[r2SCAN+U] Sr2Co(PO4)2 [P21/c, #14]: distance to the next valence band of its spin = 0.00 eV, distance to the valence top of the other spin = 0.02 eV